## Y₃Ni₂PdAl₃ (P-6, #174)
MACE-MPA-0 (machine-learned potential) results
transverse speed of sound in a polycrystal: 2.585 km/s
elastic Debye temperature: 321.3 K

## SnGeSi₂O₈ (Immm, #71)
MACE-MPA-0+D3(BJ) (machine-learned potential) results
transverse speed of sound in a polycrystal: 5.070 km/s
elastic Debye temperature: 794.6 K